Calculated properties

At the HSE06 level, NbKS3 (Amm2) shows a calculated minimum direct band gap of 1.589 eV.